{"formula": "YP5", "sg": "P21/m", "case": "-0.8% [010] uniaxial strain", "xc": "GGA-PBEsol", "lowest optical-branch frequency at the BZ center (negative for an imaginary mode) [cm-1]": 105.7}
{"formula": "Sn4PbGeSi2", "sg": "Cm", "case": "(001)-plane biaxial strain: -1.5%", "xc": "GGA-PBEsol", "lowest optical-branch frequency at the BZ center (negative for an imaginary mode) [cm-1]": 16.33}
{"formula": "FeGa2Al6", "sg": "P-62m", "xc": "LDA", "density of states N(E) averaged over approximately EF ± 0.2 eV [states/eV per atom]": 0.309, "spin polarisation in the vicinity of the Fermi level [%]": 8.97, "maximum site-projected spin moment [μ_B]": 0.394}
{"formula": "Hf2ZrPt3Ni3Zn3", "sg": "Imm2", "xc": "PET-OMat-S (machine-learned potential)", "remark": "doubtful: the cell and its end members may not have kept one structure", "mixing energy relative to HfPtNiZn and ZrPtNiZn in the F-43m structure [meV/atom]": 0.148}
{"formula": "Sn3Si2Ge", "sg": "Imm2", "case": "-1% biaxial strain in the (001) plane", "xc": "PBE0-1/3", "remark": "without LO-TO splitting", "ω_max(Γ) [cm-1]": 408}
{"formula": "HgGeF6", "sg": "R-3", "xc": "HSE", "cell volume per atom [A^3/atom]": 14.7}
{"formula": "CH2N4", "sg": "P1", "xc": "vdW-DF3-opt1", "remark": "without LO-TO splitting", "ω_max(Γ) [cm-1]": 3209}
{"formula": "ordered In0.25Ga0.75Sb0.75As0.25", "sg": "Pmm2", "xc": "r²SCAN", "D_calc [g cm⁻³]": 5.527, "average nearest-neighbor distance [Å]": 2.600, "lattice constant a [Å]": 4.325, "b [Å]": 8.686, "unit-cell parameter c [Å]": 6.112, "mean As–neighbor distance (4 nearest neighbors) [Å]": 2.525}
{"formula": "wurtzite BeO", "xc": "GGA-PBEsol", "energy difference ΔE with respect to the zincblende phase [meV/atom]": -7.01}
{"formula": "SiC3", "sg": "P31m", "xc": "HSEsol", "calculated electronic band gap [eV]": 2.63}
{"formula": "Hf3NbCN3", "sg": "P4/mmm", "xc": "BEEF-vdW", "cell volume per atom [A^3/atom]": 11.7}
{"formula": "ZnYGaSn", "sg": "Pmmm", "xc": "MACE-MPA-0 (machine-learned potential)", "cell volume per atom [A^3/atom]": 21.2}
{"formula": "Sr3Al2SnGe", "sg": "Imm2", "xc": "HSE", "compression modulus [GPa]": 41}
{"formula": "ordered MgS0.25Se0.75", "sg": "Pm-3m", "case": "-1.5% uniaxial deformation along [001], cell otherwise fixed", "xc": "GGA-PBEsol", "remark": "without LO-TO splitting", "ω_max(Γ) [cm-1]": 270}
{"formula": "Na2AgAuF4", "sg": "Pm", "xc": "GGA-PBEsol", "density of states N(E) averaged over approximately EF ± 0.4 eV [states/eV per atom]": 0.248, "ω_max(Γ) of the simulation cell [cm-1]": 365.2}
{"formula": "In3NAsSb", "sg": "P3m1", "case": "+0.5% [1-100] uniaxial strain", "xc": "MACE-MPA-0 (machine-learned potential)", "ΔE vs. the undeformed cell [meV/atom]": 0.073, "uniaxial stress σ (positive in tension) [GPa]": 0.185}
{"formula": "AgSnGaF6", "sg": "P312", "case": "at 20 GPa", "xc": "r²SCAN", "cell volume per atom [A^3/atom]": 11.9}
{"formula": "BaSrLaTaO6", "sg": "R3", "xc": "GGA-PBEsol", "harmonic mean of the directional hole effective masses [mₑ]": 1.956, "G_VRH [GPa]": 50.02, "E_VRH [GPa]": 132.6, "ω_max(Γ) of the simulation cell [cm-1]": 765.5, "mixing energy relative to Ba2LaTaO6 and Sr2LaTaO6 in the R-3 structure [meV/atom]": 3.902, "ν_VRH": 0.326}
{"formula": "ScAlO3", "sg": "R-3", "xc": "r²SCAN+D3(BJ)-ATM", "formation energy from the elements [eV per atom]": -3.56}
{"formula": "Mn3ZnS2Te2", "sg": "R3m", "xc": "r²SCAN", "remark": "not the ground state", "magnetization M [μB per atom]": 1.87}
{"formula": "NiAu2Zn", "sg": "Fm-3m", "xc": "GGA-PBEsol", "lowest optical-branch frequency at the BZ center (negative for an imaginary mode) [cm-1]": 102.9}
{"formula": "Ti2Pd", "sg": "Fmmm", "xc": "LDA", "density of states N(E) averaged over approximately EF ± 0.4 eV [states/eV per atom]": 0.808}
{"formula": "ordered Hf0.25Zr0.5Ti0.25O2", "sg": "P-42m", "xc": "GW (G0W0 from r²SCAN)", "calculated electronic band gap [eV]": 5.39}
{"formula": "Ti3W2Ru", "sg": "P4/mmm", "xc": "HSE", "density of states N(E) averaged over approximately EF ± 0.2 eV [states/eV per atom]": 0.821}